DFT results

SiGe (40.625% Ge)/SiGe (12.5% Ge) interface grown on Ge(001)
functional: HSE06 with spin–orbit coupling
CBO (second layer relative to the first layer): -0.244 eV
VBO (first layer relative to the second layer): 0.124 eV
theoretical band gap Eg of the first layer: 0.614 eV
theoretical band gap Eg of the second layer: 0.494 eV

CuPd(110)–YTaO4(010) interface
functional: r²SCAN+rVV10
remark: this method failed a lab check: a work of adhesion's change between two substrates
interfacial work of separation: 0.810 J m-2
metal–substrate work of adhesion Wa (not exceeding 2σ_metal): 0.815 J m-2
equilibrium wetting angle θeq: 126 °

M-GdNbO4(010) on rhombohedral Bi2GeTe4(0001)
functional: r²SCAN+rVV10 with HSE06 band edges
remark: 4f levels left out
VBO (film relative to the substrate): -2.94 eV
CBO (film relative to the substrate): 1.90 eV

1L GaS supported on AuAl2(111)
functional: r²SCAN+rVV10
Wad (unrelaxed): 0.324 J m-2
vertical separation dz at the interface: 2.92 Å
work function Φ of the contact: 4.40 eV
vacuum level shift on adding the 2D layer: -0.262 eV

hexagonal K3P(10-11) on tetragonal CuInSe2(103)
functional: r²SCAN+rVV10 with HSE06 band edges
VBO (film relative to the substrate): 0.128 eV
CBO (film relative to the substrate): 0.259 eV

tetragonal BiOBr(001)/cubic Ge(100) stack
functional: r²SCAN+rVV10
interfacial work of separation: 0.357 J m-2
shortest distance across the interface: 2.94 Å
interface dipole barrier: 0.0970 eV

SiGe (87.5% Ge)/SiGe (56.25% Ge) interface grown on Si(001)
functional: HSE06 with spin–orbit coupling
CBO (second layer relative to the first layer): -0.132 eV
VBO (first layer relative to the second layer): 0.331 eV
theoretical band gap Eg of the first layer: 0.534 eV
theoretical band gap Eg of the second layer: 0.733 eV

trigonal CaMg2N2(0001) on cubic AgBr(111)
functional: r²SCAN+rVV10 with HSE06 band edges
VBO (film relative to the substrate): 1.12 eV
CBO (film relative to the substrate): 2.48 eV

cubic CdF2(111)/α-CaF2(111) stack
functional: r²SCAN+rVV10
interfacial work of separation: 1.25 J m-2
shortest distance across the interface: 2.32 Å
interface dipole barrier: 0.195 eV

GaN/In0.125Al0.75Ga0.125N on GaN(0001)
functional: HSE06 with spin–orbit coupling
remark: this method failed a lab check: barrier for holes
VBO (first layer relative to the second layer): 0.368 eV

orthorhombic ScAlO3(100)/cubic Y2Ti2O7(110) stack
functional: r²SCAN+rVV10
interfacial work of separation: 1.34 J m-2
shortest distance across the interface: 1.97 Å
interface dipole barrier: 0.471 eV

pyrochlore Bi2Ru2O7(100)/body-centered cubic W(100) stack
functional: r²SCAN+rVV10
interfacial work of separation: 4.04 J m-2
shortest distance across the interface: 1.90 Å
work function of the film minus that of the substrate: 0.444 eV